DFT results

gaseous GeMe3(CF3), name: trimethyl(trifluoromethyl)germane
functional: ωB97M-V//ωB97X-D3(BJ)
remark: not checked against measurements
vertical ionization potential: 10.78 eV
adiabatic ionization energy: 9.45 eV

gaseous HCOOMe, name: methyl formate
functional: CCSD(T)//ωB97X-D3(BJ)
vertical ionization potential: 11.15 eV
adiabatic ionization energy: 10.78 eV

gaseous CF3OCF=CF2, name: perfluoro(methyl vinyl ether)
functional: r2SCAN-D4//ωB97X-D3(BJ)
remark: this method's mean absolute error is over its lab check's limit
vertical ionization potential: 10.15 eV
adiabatic electron affinity E_ea: 0.44 eV

gaseous SiMe2(NiPr2), name: (diisopropylamido)dimethylsilicon
functional: PBE0-D3(BJ)//ωB97X-D3(BJ)
remark: not checked against measurements
vertical ionization potential: 6.20 eV
adiabatic ionization energy: 5.25 eV
EA (vertical): 0.02 eV
adiabatic electron affinity E_ea: 0.82 eV
E(neutral) − E(anion) at the anion's equilibrium geometry: 1.45 eV